Q: What does r2SCAN on r2SCAN+rVV10 geometries give for a surface In atom (bonded to 5 O; 0.9 Å below the surface's top heavy atom; one of 12 alike) of bare (111) slab of bixbyite-phase In$_{2}$O$_{3}$?
A: The Bader charge on In in the ground state is 1.88 e, the Bader charge of In with the core hole (hole charge included) is 2.29 e and the range (max − min) of In 3d5/2 shifts over like atoms in the initial-state approximation is 0.47 eV.